DFT results

[r2SCAN] rhombohedral ordered In0.5Al0.5P [R3m, No. 160] (remark: without LO-TO splitting): highest phonon wavenumber at q = 0 (without LO–TO splitting) = 446 cm^-1
[PBEsol] orthorhombic Pt3Mo [Pmmm, No. 47] (remark: without LO-TO splitting): highest phonon wavenumber at q = 0 (without LO–TO splitting) = 199 cm^-1
[PET-OMat-S (machine-learned potential)] LiSr2LaSe4 [P2/m] (remark: without LO-TO splitting): highest phonon wavenumber at q = 0 (without LO–TO splitting) = 196 cm^-1
[r2SCAN] tetragonal ordered Ge0.5Si0.5O2 [I41md, No. 109], -1% strain applied along the [110] axis (remark: without LO-TO splitting): highest phonon wavenumber at q = 0 (without LO–TO splitting) = 919 cm^-1